Relaxed structures from a DFT study of a Ga vacancy near the interface of pseudomorphic Al0.25Ga0.75N on GaN(0001)

They can include metastable forms and reference structures, such as a clean host or a free molecule. Learned potentials proposed many of the starting structures, and made any amorphous part.

A periodic cell (Al20Ga139N160, charge +4, net moment 1 μB), relaxed in r2SCAN:
319
Lattice="12.7344 0 0 0 11.0283 0 0 0 25.7721" pbc="T T T"
N 1.863 4.961 0.226
N 3.169 1.863 0.637
N 0 1.845 0.698
N 6.371 1.864 0.702
N 9.55 1.858 0.655
N 4.804 4.632 0.696
N 7.949 4.618 0.694
N 11.131 4.628 0.701
N 3.22 7.429 0.721
N 6.372 7.378 0.654
N 9.548 7.365 0.705
N 12.697 7.403 0.696
N 1.591 10.138 0.706
N 4.781 10.15 0.694
N 7.964 10.126 0.7
N 11.133 10.119 0.698
Ga 3.234 3.682 1.262
Ga 1.572 0.93 1.385
Ga 4.812 0.94 1.373
Ga 7.969 0.929 1.351
Ga 11.091 0.9 1.355
Ga 12.46 3.545 1.444
Ga 6.401 3.676 1.384
Ga 9.503 3.677 1.357
Ga 4.802 6.5 1.386
Ga 7.956 6.461 1.356
Ga 11.124 6.47 1.383
Ga 1.577 6.623 1.351
Ga 6.38 9.212 1.355
Ga 9.541 9.199 1.364
Ga 12.713 9.236 1.375
Ga 3.199 9.264 1.383
N 3.154 3.712 3.189
N 1.589 0.941 3.297
N 4.765 0.949 3.29
N 7.956 0.941 3.289
N 11.137 0.94 3.289
N 6.358 3.696 3.3
N 9.544 3.694 3.29
N 12.725 3.696 3.289
N 1.585 6.454 3.254
N 4.775 6.458 3.298
N 7.951 6.453 3.292
N 11.136 6.454 3.307
N 3.181 9.218 3.305
N 6.36 9.212 3.291
N 9.547 9.21 3.299
N 12.733 9.214 3.303
Ga 3.176 1.869 3.938
Ga 1.591 4.626 3.928
Ga 4.764 4.618 3.934
Ga 12.728 1.833 3.974
Ga 6.369 1.855 3.96
Ga 9.541 1.855 3.961
Ga 7.952 4.621 3.961
Ga 11.112 4.632 3.975
Ga 3.185 7.379 3.954
Ga 6.372 7.379 3.964
Ga 9.538 7.377 3.962
Ga 12.722 7.377 3.96
Ga 1.589 10.125 3.969
Ga 4.777 10.132 3.963
Ga 7.955 10.13 3.954
Ga 11.132 10.125 3.963
N 3.178 1.865 5.87
N 6.363 1.853 5.89
N 9.547 1.853 5.893
N 12.73 1.855 5.893
N 1.587 4.611 5.858
N 4.761 4.607 5.867
N 7.953 4.611 5.892
N 11.138 4.609 5.895
N -0.001 7.367 5.888
N 3.176 7.367 5.882
N 6.362 7.368 5.894
N 9.546 7.367 5.895
N 1.589 10.128 5.897
N 4.771 10.128 5.893
N 7.954 10.125 5.89
N 11.139 10.126 5.895
Ga 1.592 0.937 6.546
Ga 4.769 0.939 6.541
Ga 7.954 0.932 6.547
Ga 3.176 3.695 6.541
Ga 6.358 3.692 6.54
Ga 12.732 3.693 6.545
Ga 1.588 6.447 6.542
Ga 4.769 6.446 6.538
Ga 7.954 6.449 6.55
Ga 11.137 6.452 6.549
Ga 3.181 9.206 6.548
Ga 6.364 9.207 6.548
Ga 9.544 9.206 6.549
Ga 12.73 9.207 6.548
Ga 11.135 0.932 6.552
Ga 9.542 3.688 6.551
N 1.591 0.931 8.483
N 4.769 0.931 8.481
N 7.954 0.929 8.486
N 11.141 0.929 8.488
N -0.001 3.687 8.483
N 3.178 3.688 8.478
N 6.36 3.687 8.482
N 9.547 3.686 8.488
N 1.589 6.44 8.48
N 4.77 6.441 8.478
N 7.955 6.443 8.488
N 11.14 6.443 8.486
N 3.18 9.198 8.488
N 6.363 9.201 8.487
N 9.547 9.2 8.489
N 12.732 9.199 8.486
Ga 3.181 1.85 9.131
Ga 6.362 1.847 9.13
Ga 9.547 1.847 9.131
Ga 12.733 1.847 9.133
Ga 1.59 4.605 9.134
Ga 4.769 4.605 9.131
Ga 7.954 4.605 9.132
Ga 11.139 4.605 9.132
Ga 3.181 7.358 9.131
Ga 6.362 7.361 9.128
Ga 9.547 7.361 9.132
Ga 12.733 7.361 9.13
Ga 1.588 10.12 9.131
Ga 4.773 10.121 9.131
Ga 7.954 10.119 9.133
Ga 11.141 10.118 9.133
N 0 1.84 11.082
N 3.182 1.844 11.077
N 6.364 1.84 11.08
N 9.549 1.841 11.076
N 1.593 4.599 11.083
N 4.769 4.6 11.081
N 7.958 4.599 11.081
N 11.14 4.599 11.08
N 0 7.355 11.075
N 3.182 7.352 11.08
N 6.364 7.355 11.075
N 9.549 7.353 11.08
N 1.588 10.116 11.08
N 4.775 10.116 11.08
N 7.955 10.114 11.081
N 11.144 10.113 11.08
Ga 1.593 0.923 11.72
Ga 4.771 0.923 11.719
Ga 7.958 0.923 11.716
Ga 11.139 0.922 11.716
Ga 3.182 3.678 11.722
Ga 6.364 3.679 11.707
Ga 9.549 3.677 11.716
Ga 12.733 3.679 11.709
Ga 1.589 6.436 11.72
Ga 4.775 6.436 11.719
Ga 7.955 6.437 11.716
Ga 11.143 6.437 11.716
Ga -0.001 9.191 11.716
Ga 3.182 9.193 11.705
Ga 6.365 9.191 11.716
Ga 9.549 9.193 11.706
N 1.624 0.933 13.685
N 4.743 0.934 13.683
N 7.989 0.934 13.676
N 11.112 0.933 13.678
N 3.183 3.638 13.688
N 9.551 3.638 13.677
N 0.001 3.674 13.661
N 6.364 3.675 13.659
N 1.561 6.446 13.684
N 4.806 6.447 13.684
N 7.929 6.449 13.677
N 11.173 6.449 13.677
N 0 9.151 13.678
N 3.183 9.187 13.655
N 6.367 9.152 13.678
N 9.551 9.187 13.655
Al 3.184 1.834 14.277
Ga 6.369 1.834 14.28
Al 9.551 1.835 14.268
Ga 12.732 1.833 14.28
Ga 1.591 4.591 14.288
Ga 4.775 4.592 14.288
Ga 7.96 4.594 14.279
Ga 11.14 4.594 14.282
Al 6.37 7.35 14.271
Ga 9.552 7.35 14.282
Al 12.733 7.349 14.271
Ga 3.184 7.35 14.281
Ga 1.591 10.102 14.283
Ga 4.775 10.104 14.281
Ga 7.96 10.106 14.281
Ga 11.143 10.104 14.282
N 3.185 1.832 16.191
N 9.552 1.83 16.17
N 6.37 1.864 16.247
N 12.733 1.862 16.248
N 7.93 4.571 16.246
N 11.172 4.572 16.249
N 0.001 7.343 16.174
N 6.371 7.345 16.175
N 9.554 7.379 16.249
N 7.993 10.084 16.247
N 11.115 10.079 16.249
N 1.564 4.568 16.27
N 4.805 4.57 16.27
N 3.185 7.381 16.251
N 1.623 10.077 16.253
N 4.745 10.08 16.25
Ga 1.59 0.904 16.821
Ga 4.781 0.907 16.824
Ga 7.969 0.912 16.829
Ga 11.133 0.908 16.827
Ga 3.185 3.66 16.834
Al 6.378 3.664 16.823
Ga 9.55 3.66 16.826
Al 12.725 3.662 16.822
Ga 1.586 6.438 16.825
Ga 4.784 6.441 16.826
Ga 7.959 6.428 16.831
Ga 11.15 6.431 16.836
Al 3.185 9.181 16.835
Ga 6.373 9.178 16.83
Al 9.553 9.18 16.831
Ga 12.732 9.171 16.839
N 6.381 3.66 18.732
N 12.721 3.655 18.733
N 3.186 9.17 18.747
N 9.555 9.177 18.735
N 1.619 0.91 18.798
N 4.755 0.915 18.802
N 7.996 0.927 18.802
N 11.107 0.917 18.8
N 9.55 3.623 18.8
N 1.562 6.448 18.81
N 7.933 6.44 18.806
N 11.185 6.443 18.815
N 4.812 6.458 18.812
N 0.001 9.127 18.819
N 6.376 9.143 18.804
N 3.185 3.625 18.879
Al 3.185 1.774 19.342
Ga 1.543 4.601 19.322
Ga 4.828 4.608 19.327
Ga 6.379 1.825 19.38
Al 9.553 1.823 19.386
Ga 12.726 1.813 19.366
Ga 7.968 4.585 19.384
Ga 11.132 4.584 19.375
Al 0.005 7.335 19.414
Ga 3.182 7.346 19.398
Ga 9.557 7.349 19.389
Al 6.386 7.35 19.386
Ga 1.593 10.079 19.386
Ga 4.781 10.083 19.382
Ga 7.974 10.098 19.384
Ga 11.138 10.088 19.389
N 0.001 1.843 21.342
N 3.184 1.79 21.288
N 9.557 1.823 21.29
N 11.171 4.565 21.349
N 0.039 7.303 21.345
N 6.38 7.345 21.29
N 6.368 1.865 21.362
N 1.545 4.551 21.373
N 4.822 4.58 21.371
N 7.927 4.565 21.363
N 3.174 7.358 21.405
N 9.565 7.376 21.366
N 1.627 10.066 21.367
N 4.745 10.07 21.364
N 8.004 10.083 21.358
N 11.123 10.063 21.366
Ga 3.189 3.657 21.473
Ga 1.575 0.889 21.923
Ga 4.794 0.896 21.926
Ga 7.975 0.91 21.946
Ga 11.133 0.894 21.941
Al 12.713 3.638 21.893
Al 6.382 3.658 21.935
Ga 9.553 3.653 21.935
Ga 7.969 6.427 21.943
Ga 4.802 6.451 21.932
Al 3.184 9.178 21.947
Ga 6.387 9.181 21.935
Ga 1.609 6.372 21.988
Ga 11.149 6.416 21.956
Ga 0.003 9.155 21.951
Al 9.557 9.176 21.953
N 12.529 3.542 23.775
N 6.364 3.669 23.846
N 1.601 0.905 23.902
N 4.753 0.938 23.902
N 7.992 0.948 23.915
N 11.106 0.909 23.916
N 9.55 3.625 23.91
N 11.187 6.44 23.931
N 4.845 6.504 23.911
N 7.936 6.451 23.916
N 0.01 9.091 23.925
N 3.184 9.194 23.859
N 6.393 9.17 23.906
N 9.555 9.183 23.855
N 1.603 6.298 24.12
Ga 6.386 1.836 24.537
Al 9.554 1.829 24.528
Ga 12.718 1.792 24.531
Ga 8.007 4.606 24.521
Ga 11.115 4.609 24.528
Al 6.434 7.407 24.535
Ga 9.556 7.363 24.53
Ga 1.562 10.043 24.537
Ga 4.818 10.077 24.524
Ga 7.987 10.124 24.525
Ga 11.135 10.081 24.522
Al 3.17 1.444 24.638
Ga 5.092 4.794 24.624
Al 12.687 7.335 24.604
Ga 3.285 7.429 24.582
N 1.991 5.089 24.741

A periodic cell (Al20Ga139N160, charge +4, net moment 1 μB), relaxed in r2SCAN:
319
Lattice="12.7344 0 0 0 11.0283 0 0 0 25.7721" pbc="T T T"
N 9.556 1.842 0.649
N 3.161 1.856 0.638
N 0.008 7.324 0.64
N 6.36 7.352 0.65
N 0.019 1.848 0.682
N 6.363 1.846 0.693
N 4.759 4.607 0.68
N 7.958 4.609 0.675
N 11.164 4.606 0.68
N 3.183 7.336 0.682
N 9.561 7.352 0.693
N 1.594 10.111 0.7
N 4.774 10.107 0.675
N 7.963 10.111 0.691
N 11.143 10.101 0.675
Ga 4.808 0.887 1.331
Ga 7.964 0.915 1.333
Ga 11.101 0.884 1.33
Ga 6.415 3.671 1.341
Ga 9.504 3.663 1.329
Ga 7.955 6.45 1.334
Ga 3.204 9.234 1.348
Ga 6.379 9.185 1.331
Ga 9.54 9.188 1.343
Ga 12.716 9.225 1.337
Ga 1.597 0.91 1.365
Ga 4.802 6.449 1.363
Ga 11.13 6.446 1.363
Ga 3.486 3.496 1.474
Ga 12.431 3.501 1.485
Ga 1.587 6.782 1.478
N 1.594 0.914 3.291
N 4.767 0.925 3.27
N 7.961 0.927 3.275
N 11.149 0.923 3.269
N 0 3.674 3.311
N 3.185 3.673 3.302
N 6.362 3.682 3.276
N 9.557 3.68 3.269
N 1.592 6.434 3.306
N 4.78 6.436 3.289
N 7.958 6.436 3.276
N 11.144 6.435 3.289
N 0.001 9.179 3.274
N 3.185 9.182 3.281
N 6.367 9.194 3.274
N 9.553 9.195 3.282
Ga 6.372 1.838 3.941
Ga 9.548 1.838 3.944
Ga 7.961 4.604 3.943
Ga 6.382 7.365 3.949
Ga 9.539 7.363 3.946
Ga 4.786 10.109 3.946
Ga 7.959 10.116 3.938
Ga 11.136 10.108 3.946
Ga 0.002 1.799 3.98
Ga 3.183 1.801 3.983
Ga 1.593 4.594 3.957
Ga 4.808 4.618 3.979
Ga 11.111 4.617 3.979
Ga 3.221 7.365 3.981
Ga 12.7 7.365 3.985
Ga 1.592 10.095 3.952
N 0.002 1.838 5.895
N 3.184 1.838 5.896
N 6.367 1.84 5.876
N 9.554 1.84 5.877
N 1.593 4.596 5.875
N 4.777 4.597 5.894
N 7.96 4.596 5.877
N 11.143 4.597 5.895
N 0.001 7.353 5.898
N 3.186 7.353 5.896
N 6.368 7.354 5.882
N 9.552 7.353 5.881
N 1.593 10.108 5.883
N 4.775 10.111 5.879
N 7.96 10.111 5.876
N 11.146 10.111 5.879
Ga 4.785 0.917 6.548
Ga 7.96 0.918 6.536
Ga 11.136 0.917 6.548
Ga 6.374 3.673 6.547
Ga 9.546 3.673 6.547
Ga 7.96 6.434 6.542
Ga 6.371 9.194 6.54
Ga 9.549 9.193 6.54
Ga 1.592 0.914 6.556
Ga -0.001 3.676 6.553
Ga 3.186 3.677 6.552
Ga 1.593 6.434 6.554
Ga 4.784 6.438 6.556
Ga 11.135 6.438 6.556
Ga -0.001 9.197 6.551
Ga 3.187 9.197 6.551
N 1.593 0.919 8.487
N 4.777 0.92 8.482
N 7.96 0.921 8.475
N 11.143 0.92 8.482
N 0.002 3.678 8.485
N 3.183 3.678 8.483
N 6.369 3.677 8.483
N 9.551 3.677 8.481
N 1.593 6.432 8.484
N 4.777 6.434 8.486
N 7.96 6.434 8.479
N 11.143 6.434 8.487
N 0.001 9.192 8.484
N 3.185 9.192 8.486
N 6.368 9.192 8.478
N 9.552 9.192 8.48
Ga -0.001 1.837 9.136
Ga 3.186 1.838 9.134
Ga 6.371 1.837 9.133
Ga 9.55 1.838 9.131
Ga 1.594 4.596 9.14
Ga 4.777 4.596 9.136
Ga 7.961 4.598 9.134
Ga 11.141 4.596 9.136
Ga 0 7.354 9.134
Ga 3.185 7.352 9.137
Ga 6.371 7.356 9.131
Ga 9.549 7.354 9.134
Ga 1.592 10.109 9.138
Ga 4.78 10.111 9.134
Ga 7.959 10.112 9.13
Ga 11.142 10.111 9.134
N 0.001 1.837 11.08
N 3.185 1.839 11.075
N 6.369 1.836 11.078
N 9.551 1.839 11.072
N 1.595 4.597 11.082
N 4.775 4.597 11.079
N 7.962 4.598 11.078
N 11.141 4.597 11.079
N 0.001 7.353 11.075
N 3.185 7.351 11.08
N 6.369 7.354 11.073
N 9.551 7.351 11.078
N 1.591 10.111 11.081
N 4.779 10.112 11.079
N 7.958 10.112 11.076
N 11.145 10.111 11.079
Ga 1.594 0.921 11.721
Ga 4.777 0.921 11.72
Ga 7.962 0.92 11.721
Ga 11.14 0.921 11.72
Ga 0 3.677 11.711
Ga 3.186 3.675 11.722
Ga 6.37 3.676 11.709
Ga 9.55 3.675 11.72
Ga 1.591 6.436 11.723
Ga 4.78 6.436 11.72
Ga 7.959 6.435 11.721
Ga 11.143 6.436 11.72
Ga 0 9.19 11.721
Ga 3.185 9.192 11.71
Ga 6.369 9.19 11.72
Ga 9.55 9.192 11.71
N 1.623 0.937 13.678
N 4.747 0.938 13.678
N 7.991 0.938 13.679
N 11.111 0.937 13.678
N 3.185 3.641 13.681
N 9.55 3.641 13.678
N 0 3.677 13.657
N 6.369 3.676 13.655
N 1.562 6.453 13.681
N 4.809 6.453 13.678
N 7.929 6.452 13.679
N 11.173 6.452 13.677
N 0 9.157 13.679
N 3.185 9.193 13.656
N 6.369 9.156 13.678
N 9.551 9.191 13.655
Ga 0 1.836 14.284
Al 3.186 1.836 14.273
Ga 6.369 1.839 14.288
Al 9.551 1.839 14.277
Ga 1.592 4.596 14.284
Ga 4.78 4.597 14.283
Ga 7.96 4.596 14.287
Ga 11.14 4.597 14.284
Ga 3.187 7.355 14.283
Al 6.37 7.354 14.276
Ga 9.551 7.354 14.288
Al 12.733 7.355 14.272
Ga 1.593 10.11 14.287
Ga 4.778 10.111 14.287
Ga 7.96 10.111 14.288
Ga 11.142 10.11 14.287
N 3.185 1.833 16.174
N 9.552 1.84 16.178
N 0 1.87 16.248
N 4.812 4.58 16.248
N 11.17 4.58 16.248
N 3.188 7.391 16.248
N 6.37 7.355 16.177
N 12.731 7.356 16.173
N 6.368 1.875 16.252
N 1.562 4.578 16.253
N 7.93 4.578 16.252
N 9.551 7.39 16.252
N 1.623 10.091 16.253
N 4.747 10.093 16.251
N 7.991 10.093 16.252
N 11.112 10.093 16.251
Ga 1.597 0.922 16.833
Ga 4.773 0.921 16.837
Ga 7.965 0.923 16.838
Ga 11.136 0.922 16.837
Ga 3.193 3.666 16.816
Al 6.371 3.676 16.835
Ga 9.549 3.67 16.838
Al 12.727 3.673 16.818
Ga 1.587 6.446 16.816
Ga 4.785 6.439 16.83
Ga 7.955 6.437 16.838
Ga 11.146 6.438 16.834
Al 3.187 9.194 16.833
Ga 6.369 9.187 16.839
Al 9.551 9.193 16.837
Ga 12.732 9.187 16.835
N 6.37 3.677 18.743
N 12.724 3.671 18.725
N 3.186 9.192 18.741
N 9.553 9.194 18.741
N 1.624 0.938 18.813
N 4.743 0.938 18.814
N 7.992 0.941 18.81
N 11.111 0.938 18.814
N 3.194 3.633 18.793
N 9.55 3.64 18.814
N 1.56 6.463 18.792
N 4.81 6.454 18.81
N 7.927 6.452 18.811
N 11.175 6.452 18.812
N -0.001 9.152 18.812
N 6.367 9.157 18.811
Ga 1.589 4.593 19.29
Al 3.185 1.835 19.379
Ga 6.37 1.843 19.39
Al 9.55 1.838 19.393
Ga 12.733 1.841 19.377
Ga 4.787 4.594 19.369
Ga 7.955 4.595 19.394
Ga 11.144 4.593 19.378
Ga 3.188 7.361 19.367
Al 6.372 7.358 19.389
Ga 9.548 7.363 19.386
Al 12.732 7.354 19.378
Ga 1.596 10.104 19.384
Ga 4.773 10.108 19.394
Ga 7.965 10.11 19.39
Ga 11.138 10.107 19.392
N 9.556 1.838 21.298
N 3.175 1.851 21.305
N 1.563 4.578 21.26
N 0.01 7.338 21.303
N 6.368 7.359 21.293
N 0.008 1.891 21.38
N 6.363 1.877 21.369
N 4.795 4.577 21.374
N 7.925 4.575 21.38
N 11.191 4.572 21.38
N 3.177 7.377 21.372
N 9.554 7.395 21.364
N 1.625 10.086 21.365
N 4.731 10.094 21.38
N 7.993 10.096 21.366
N 11.123 10.092 21.377
Ga 3.151 3.696 21.832
Ga 1.593 6.393 21.831
Ga 1.593 0.91 21.93
Ga 4.767 0.93 21.943
Ga 7.964 0.925 21.946
Ga 11.141 0.928 21.94
Al 0.043 3.7 21.857
Al 6.36 3.673 21.948
Ga 9.556 3.666 21.939
Ga 4.793 6.445 21.926
Ga 7.955 6.444 21.943
Ga 11.137 6.439 21.931
Ga 0.007 9.174 21.942
Al 3.176 9.181 21.947
Ga 6.37 9.194 21.944
Al 9.552 9.198 21.948
N 1.619 0.907 23.913
N 4.678 0.999 23.922
N 7.994 0.965 23.919
N 11.162 0.98 23.922
N 9.608 3.648 23.92
N 6.305 3.689 23.861
N 2.815 3.847 23.928
N 0.341 3.867 23.853
N 1.562 6.021 23.929
N 4.822 6.462 23.907
N 7.924 6.466 23.915
N 11.166 6.452 23.909
N 0.037 9.06 23.922
N 3.152 9.118 23.86
N 6.357 9.175 23.917
N 9.562 9.209 23.854
N 1.581 4.582 24.166
Ga 6.354 1.846 24.509
Al 9.566 1.844 24.519
Ga 0.065 1.851 24.505
Al 3.096 1.861 24.516
Ga 7.956 4.61 24.492
Ga 11.18 4.64 24.504
Ga 4.743 4.652 24.505
Ga 3.211 7.284 24.507
Al 12.719 7.257 24.517
Al 6.38 7.377 24.521
Ga 9.542 7.376 24.511
Ga 1.592 10.069 24.515
Ga 4.751 10.113 24.491
Ga 7.964 10.127 24.509
Ga 11.166 10.094 24.492

A periodic cell (Al20Ga139N160, charge +3), relaxed in r2SCAN:
319
Lattice="12.7344 0 0 0 11.0283 0 0 0 25.7721" pbc="T T T"
N 1.486 4.652 0.379
N 3.169 1.841 0.647
N 6.357 1.841 0.706
N 9.54 1.852 0.665
N 12.73 1.861 0.714
N 4.756 4.601 0.679
N 7.929 4.601 0.701
N 11.095 4.625 0.722
N 3.156 7.351 0.709
N 6.34 7.358 0.655
N 9.518 7.374 0.711
N 12.682 7.379 0.678
N 1.578 10.119 0.706
N 4.751 10.113 0.699
N 7.943 10.12 0.706
N 11.128 10.129 0.706
Ga 3.121 3.7 1.217
Ga 12.677 3.702 1.303
Ga 1.532 6.469 1.293
Ga 1.556 0.919 1.375
Ga 4.789 0.917 1.371
Ga 7.965 0.925 1.354
Ga 11.117 0.935 1.351
Ga 6.369 3.659 1.377
Ga 9.521 3.675 1.361
Ga 7.933 6.448 1.354
Ga 4.759 6.471 1.367
Ga 11.099 6.462 1.373
Ga 3.163 9.198 1.364
Ga 6.36 9.194 1.353
Ga 9.534 9.208 1.363
Ga 12.704 9.206 1.363
N 3.138 3.699 3.176
N 12.727 3.699 3.242
N 1.565 6.427 3.234
N 1.578 0.928 3.292
N 4.755 0.93 3.291
N 7.945 0.93 3.292
N 11.128 0.934 3.289
N 6.343 3.683 3.296
N 9.529 3.683 3.296
N 4.758 6.442 3.286
N 7.936 6.443 3.292
N 11.118 6.449 3.301
N 3.165 9.195 3.294
N 6.348 9.198 3.29
N 9.536 9.204 3.3
N 12.72 9.2 3.296
Ga 3.163 1.864 3.918
Ga 12.716 1.858 3.931
Ga 1.571 4.606 3.923
Ga 4.739 4.599 3.915
Ga 11.125 4.608 3.934
Ga 3.155 7.353 3.929
Ga 12.715 7.359 3.937
Ga 4.758 10.113 3.95
Ga 7.943 10.119 3.949
Ga 6.356 1.843 3.952
Ga 9.536 1.847 3.953
Ga 7.941 4.609 3.951
Ga 6.352 7.362 3.953
Ga 9.527 7.367 3.953
Ga 1.576 10.115 3.952
Ga 11.127 10.123 3.95
N 6.354 1.845 5.887
N 9.538 1.845 5.891
N 3.171 1.857 5.861
N 12.722 1.853 5.872
N 1.58 4.602 5.862
N 4.752 4.598 5.859
N 7.943 4.603 5.889
N 11.133 4.601 5.876
N 3.164 7.356 5.87
N 6.35 7.359 5.889
N 9.535 7.36 5.892
N 12.726 7.358 5.878
N 1.58 10.12 5.888
N 4.76 10.117 5.887
N 7.944 10.117 5.889
N 11.131 10.118 5.89
Ga 1.581 0.933 6.524
Ga 4.758 0.929 6.529
Ga 7.947 0.925 6.539
Ga 11.133 0.929 6.534
Ga 3.168 3.686 6.53
Ga 6.348 3.685 6.53
Ga 9.539 3.684 6.534
Ga 12.723 3.686 6.531
Ga 1.578 6.438 6.53
Ga 4.757 6.436 6.525
Ga 7.945 6.441 6.539
Ga 11.131 6.44 6.53
Ga 3.17 9.194 6.534
Ga 6.353 9.198 6.538
Ga 9.538 9.199 6.539
Ga 12.723 9.197 6.534
N 1.585 0.927 8.472
N 4.764 0.926 8.476
N 7.95 0.925 8.484
N 11.138 0.926 8.48
N 3.174 3.682 8.475
N 6.355 3.683 8.479
N 9.543 3.683 8.48
N 12.728 3.683 8.478
N 1.584 6.436 8.476
N 4.764 6.436 8.473
N 7.95 6.439 8.484
N 11.135 6.438 8.477
N 3.175 9.193 8.481
N 6.358 9.196 8.483
N 9.543 9.197 8.486
N 12.727 9.194 8.479
Ga 3.175 1.844 9.121
Ga 6.357 1.843 9.123
Ga 9.544 1.844 9.121
Ga 12.729 1.843 9.123
Ga 1.585 4.601 9.125
Ga 4.765 4.601 9.124
Ga 7.951 4.6 9.123
Ga 11.135 4.601 9.122
Ga 3.175 7.354 9.123
Ga 6.357 7.356 9.12
Ga 9.544 7.356 9.123
Ga 12.727 7.356 9.12
Ga 1.583 10.116 9.12
Ga 4.768 10.116 9.122
Ga 7.95 10.115 9.126
Ga 11.137 10.116 9.123
N -0.001 1.839 11.078
N 3.18 1.842 11.073
N 6.363 1.839 11.078
N 9.549 1.841 11.072
N 1.592 4.599 11.079
N 4.769 4.599 11.079
N 7.958 4.598 11.077
N 11.139 4.599 11.077
N 3.18 7.351 11.078
N 6.363 7.354 11.072
N 9.549 7.352 11.077
N 12.733 7.355 11.072
N 1.587 10.115 11.075
N 4.774 10.114 11.077
N 7.954 10.113 11.079
N 11.143 10.114 11.077
Ga 1.591 0.922 11.716
Ga 4.771 0.923 11.715
Ga 7.959 0.923 11.713
Ga 11.139 0.922 11.713
Ga 3.181 3.676 11.718
Ga 6.365 3.679 11.704
Ga 9.549 3.676 11.712
Ga 12.732 3.679 11.705
Ga 1.587 6.436 11.715
Ga 4.774 6.436 11.715
Ga 7.956 6.437 11.712
Ga 11.142 6.437 11.713
Ga 3.18 9.193 11.7
Ga 6.364 9.191 11.712
Ga 9.55 9.193 11.703
Ga 12.732 9.191 11.713
N 1.626 0.936 13.683
N 4.746 0.937 13.683
N 7.994 0.938 13.678
N 11.115 0.937 13.678
N 3.187 3.64 13.687
N 9.555 3.641 13.677
N 0.004 3.677 13.659
N 6.369 3.677 13.659
N 1.562 6.449 13.683
N 4.809 6.45 13.682
N 7.932 6.452 13.678
N 11.176 6.452 13.677
N 0.002 9.155 13.678
N 3.184 9.191 13.653
N 6.37 9.155 13.677
N 9.555 9.191 13.656
Ga 0.002 1.837 14.283
Al 3.186 1.836 14.279
Ga 6.373 1.837 14.281
Al 9.556 1.839 14.274
Ga 1.595 4.594 14.288
Ga 4.779 4.595 14.288
Ga 7.966 4.596 14.282
Ga 11.144 4.598 14.284
Al 0 7.353 14.273
Ga 3.186 7.354 14.28
Al 6.373 7.353 14.271
Ga 9.555 7.353 14.286
Ga 1.593 10.107 14.286
Ga 4.778 10.106 14.282
Ga 7.963 10.109 14.283
Ga 11.146 10.11 14.286
N 3.19 1.834 16.193
N 9.563 1.838 16.18
N 6.378 1.869 16.25
N 0.003 7.351 16.177
N 3.189 7.388 16.25
N 6.377 7.35 16.175
N 7.999 10.09 16.25
N 0.006 1.871 16.252
N 1.571 4.574 16.269
N 4.814 4.575 16.269
N 7.942 4.576 16.25
N 11.182 4.579 16.252
N 9.561 7.386 16.255
N 1.627 10.086 16.258
N 4.75 10.084 16.251
N 11.121 10.092 16.256
Ga 1.593 0.914 16.838
Ga 4.787 0.911 16.83
Ga 7.979 0.919 16.837
Ga 11.146 0.92 16.847
Al -0.001 3.67 16.831
Ga 3.194 3.665 16.838
Al 6.388 3.67 16.827
Ga 9.564 3.669 16.843
Ga 1.59 6.445 16.828
Ga 4.788 6.446 16.829
Ga 7.965 6.435 16.838
Ga 11.155 6.434 16.849
Ga 0.002 9.179 16.847
Al 3.189 9.187 16.841
Ga 6.379 9.183 16.836
Al 9.56 9.189 16.839
N 0.002 3.668 18.738
N 6.399 3.666 18.735
N 9.565 9.19 18.742
N 1.622 0.926 18.82
N 4.764 0.919 18.806
N 8.011 0.937 18.808
N 11.131 0.939 18.824
N 9.575 3.637 18.82
N 7.939 6.448 18.81
N 11.189 6.445 18.828
N 1.563 6.458 18.805
N 4.816 6.464 18.812
N 0.005 9.14 18.824
N 3.189 9.177 18.751
N 6.382 9.15 18.808
N 3.202 3.63 18.869
Ga 1.562 4.61 19.33
Ga 4.842 4.612 19.33
Al 3.198 1.784 19.353
Ga 6.39 1.83 19.389
Al 9.569 1.836 19.405
Ga 0.008 1.851 19.419
Ga 7.985 4.593 19.397
Ga 11.163 4.59 19.421
Al 0.007 7.346 19.419
Ga 3.181 7.35 19.407
Al 6.388 7.356 19.393
Ga 9.562 7.361 19.399
Ga 1.599 10.09 19.401
Ga 4.783 10.085 19.396
Ga 7.98 10.106 19.394
Ga 11.148 10.106 19.406
N 3.204 1.799 21.295
N 9.575 1.838 21.304
N 1.589 4.57 21.345
N 0.03 7.322 21.336
N 6.378 7.347 21.294
N 0.03 1.915 21.422
N 6.381 1.864 21.366
N 4.851 4.58 21.364
N 7.955 4.571 21.373
N 11.228 4.571 21.413
N 3.166 7.352 21.405
N 9.561 7.396 21.37
N 1.631 10.079 21.376
N 4.74 10.065 21.374
N 8.004 10.092 21.364
N 11.131 10.097 21.381
Ga 3.218 3.665 21.489
Ga 1.596 0.902 21.949
Ga 4.806 0.891 21.941
Al 6.407 3.657 21.943
Ga 4.797 6.449 21.939
Ga 6.388 9.182 21.947
Ga 7.992 0.918 21.96
Ga 11.159 0.933 21.973
Al 0.069 3.716 22.018
Ga 9.586 3.665 21.962
Ga 1.586 6.377 22.008
Ga 7.969 6.437 21.957
Ga 11.143 6.441 21.974
Ga 0.005 9.167 21.964
Al 3.178 9.164 21.97
Al 9.563 9.199 21.966
N 6.394 3.652 23.848
N 1.624 0.911 23.912
N 4.765 0.903 23.909
N 8.018 0.956 23.922
N 11.174 0.996 23.937
N 9.611 3.643 23.926
N 4.811 6.464 23.907
N 7.916 6.453 23.923
N 11.128 6.474 23.93
N 0 9.096 23.926
N 3.153 9.108 23.875
N 6.386 9.156 23.911
N 9.561 9.221 23.863
N 0.217 3.912 24.017
N 1.451 6.175 24.068
Ga 6.396 1.817 24.547
Al 9.58 1.849 24.549
Ga 8.035 4.604 24.535
Al 6.397 7.39 24.541
Ga 9.528 7.392 24.541
Ga 1.562 10.028 24.544
Ga 4.783 10.018 24.533
Ga 7.979 10.128 24.535
Ga 11.153 10.126 24.537
Ga 0.065 1.895 24.57
N 1.461 4.677 24.581
Ga 11.155 4.66 24.571
Ga 5.105 4.762 24.623
Ga 3.153 7.262 24.565
Al 12.657 7.314 24.583
Al 3.193 1.436 24.653
